Computed values

Crystal & Symmetry & Case & Functional & Remark & Result & experiment \\
\hline
monoclinic ordered Sn$_{0.5}$Ge$_{0.5}$Se & Pm, monoclinic & ε = +1.5% along [010], all other strain components zero & r2SCAN+rVV10 & - & mean nearest-neighbour (NN) spacing 2.631 Å; minimum distance from Se to its nearest neighbors 2.539 Å; largest Se–ligand distance in the first coordination shell 2.781 Å & - \\
monoclinic Cd$_{4}$Zn$_{2}$S$_{3}$Te$_{3}$ & Cm, monoclinic & ε$_{biax}$ = +1% in the (001) plane & GW (G₀W₀@r2SCAN) & - & computed band-gap energy 1.16 eV & - \\
monoclinic GeTa$_{2}$Se$_{4}$ & C2/m, monoclinic & - & r2SCAN & - & ρ 8.255 g/cm³; mean nearest-neighbour (NN) spacing 2.649 Å; a-axis length 14.76 Å; lattice constant b 3.489 Å; c-axis length 6.283 Å; lattice parameter β (conventional cell) 111.1 ° & - \\
monoclinic Ga$_{3}$In$_{3}$P$_{2}$Sb$_{4}$ & Cm, monoclinic & ε$_{biax}$ = +3% in the (001) plane & r2SCAN & doubtful: the gap is so narrow that the bands may be crossed or inverted & computed band-gap energy 0.12 eV & - \\
La2Cu2PbSn & P-6m2 & -1.6% biaxial strain in the (0001) plane & PBEsol & - & electronic DOS in a window of about ±0.2 eV centered on the Fermi energy 0.397 states/eV per atom; E$_{strained}$ − E$_{unstrained}$ 6.201 meV per atom; mean in-plane normal stress in the tension-positive convention -2.537 GPa & - \\
orthorhombic V$_{2}$MoSn & Ama2, orthorhombic & ε$_{biax}$ = -1.5% in the (010) plane & PET-OMat-S (machine-learned potential) & - & E$_{strained}$ − E$_{unstrained}$ 6.063 meV per atom; mean in-plane normal stress in the tension-positive convention -4.095 GPa & - \\
rhombohedral VIn$_{2}$AlO$_{6}$ & R3, rhombohedral & - & CHGNet 0.3.0 (machine-learned potential) & - & G$_{VRH}$ 53.88 GPa; Young's modulus (Voigt–Reuss–Hill average) 144.4 GPa; single-crystal elastic constant C11 258.6 GPa; single-crystal elastic constant C12 140.9 GPa; single-crystal elastic constant C13 105.1 GPa; single-crystal elastic constant C33 177.5 GPa & - \\
orthorhombic Nb$_{3}$W & Immm, orthorhombic & in the V$_{3}$W lattice & r2SCAN & - & mean nearest-neighbour (NN) spacing 2.618 Å; average Nb-site bond length (8 nearest neighbors) 2.627 Å & - \\
AgCuBi2O2Se2 & P-4m2 & - & HSE06 & - & a-axis length 3.952 Å; c-axis length 9.303 Å; ρ 8.906 g/cm³; mean nearest-neighbour (NN) spacing 2.494 Å & - \\
MgHgZn4Te6 & P3m1 & - & PET-OMat-S+D3(BJ) (machine-learned potential) & - & softest optical mode frequency at q = 0 (negative if unstable) 18.91 cm-1 & - \\
rhombohedral In$_{2}$RuAlO$_{6}$ & R$\bar{3}$, rhombohedral & - & r2SCAN & - & largest atomic spin magnetic moment 0.825 Bohr magnetons & - \\
monoclinic CrFePt2 & #12 & - & PET-OMat-S (machine-learned potential) & - & volume 13.3 Å3/atom & - \\
6R-tantalum(IV) selenide & - & uniaxial strain ε = -1% along [11$\bar{2}$0] & HSE06+D3(BJ) & - & computed band-gap energy 0.00 eV & unstrained TaSe2 (phase not stated): band gap = 0 eV (a metal, no gap) \\
tetragonal HfTiZr$_{4}$Si$_{4}$ & P4/m, tetragonal & - & rVV10 & - & electronic DOS in a window of about ±0.2 eV centered on the Fermi energy 0.889 states/eV per atom & - \\
Rb2NiCl5 & I4mm & - & MACE-MPA-0 (machine-learned potential) & - & single-crystal elastic constant C44 7.75 GPa; Hill-averaged Poisson ratio 0.264; aggregate compressional wave velocity V$_{P}$ 2.865 km/s; polycrystalline shear wave velocity 1.622 km/s; elastic-constant Debye temperature T$_{D}$ 171.8 K & - \\
orthorhombic WCu$_{6}$Ti$_{5}$ & Cmmm, orthorhombic & - & PET-OMat-S (machine-learned potential) & - & G$_{VRH}$ 23.72 GPa; Young's modulus (Voigt–Reuss–Hill average) 67.22 GPa; Hill-averaged Poisson ratio 0.417; aggregate compressional wave velocity V$_{P}$ 4.650 km/s; polycrystalline shear wave velocity 1.754 km/s; elastic-constant Debye temperature T$_{D}$ 243.3 K & - \\
monoclinic Bi$_{3}$RuFe$_{2}$O$_{9}$ & C2/m, monoclinic & - & r2SCAN & - & a-axis length 5.658 Å; lattice constant b 5.627 Å; c-axis length 11.95 Å; ρ 8.595 g/cm³; mean nearest-neighbour (NN) spacing 2.028 Å; lattice parameter β (conventional cell) 92.23 ° & - \\
orthorhombic PdNiCuSn & Pmmm, orthorhombic & - & HSE06 & - & volume 14.3 Å3/atom & - \\
trigonal Fe$_{2}$Ga$_{2}$S$_{5}$ & P$\bar{3}$m1, trigonal & - & rVV10 & not the ground state & formation energy per atom -0.52 eV atom⁻¹ & - \\
La2S2Te & Immm & - & TPSSh & - & computed lowest direct band-gap energy E$_{dir}$ 2.959 eV & - \\
BaLuMn2O6 & P4/mmm & - & PBEsol & - & K$_{0}$ 178 GPa & - \\
RbCaSbBr6 & P-31c & - & HLE17 & doubtful & conduction-band effective mass 7.27 m_0 & - \\
trigonal Pb$_{2}$NiF$_{6}$ & P$\bar{3}$m1, trigonal & in the Ba$_{2}$NiF$_{6}$ lattice & PBEsol+U & - & largest atomic spin magnetic moment 1.761 Bohr magnetons & - \\
orthorhombic SiCl$_{2}$F$_{3}$I & Cmce, orthorhombic & at 0.5 GPa & HSE12s+SOC & - & conduction-band effective mass 1.52 m_0 & - \\
trigonal Ti$_{3}$SeTe$_{5}$ & P3m1, trigonal & - & MACE-MPA-0 (machine-learned potential) & doubtful: it includes the strain energy of another functional's geometry & formation energy per atom -0.79 eV atom⁻¹ & - \\
hexagonal MoAl$_{3}$ & P6$_{3}$/mmc, hexagonal & - & MACE-MPA-0 (machine-learned potential) & - & K$_{0}$ 171 GPa & - \\
Ni3CuIn2 & P3m1 & on the lattice of Au3CuIn2 & PBEsol & doubtful: a control may not isolate what it is meant to, or may not be quite as described & average Ni-site bond length (12 nearest neighbors) 2.852 Å & - \\
Rh2Ag & P-3m1 & - & PBEsol & - & volume 14.5 Å3/atom & - \\
In3Al4As4Bi3 & R3m & at 4 GPa & PBEsol & - & volume 27.0 Å3/atom & - \\
rhombohedral Ag$_{9}$Al$_{5}$Zn & R3, rhombohedral & - & HSE06 & - & electronic DOS in a window of about ±0.4 eV centered on the Fermi energy 0.258 states/eV per atom & - \\
orthorhombic V$_{2}$Cr$_{2}$Al$_{5}$ & Immm, orthorhombic & ε$_{biax}$ = -1% in the (001) plane & PBEsol+DMFT & - & highest long-lived on-site d-electron moment in the paramagnetic (PM) phase 1.100 Bohr magnetons; maximum equal-time d-shell moment 2.295 Bohr magnetons; m*/m$_{band}$ 1.851 & - \\
tetragonal AgPbSeF & P4/nmm, tetragonal & ε$_{biax}$ = +2% in the (001) plane & r2SCAN+rVV10 & - & hole effective mass (harmonic mean over directions) 0.597 m_0 & - \\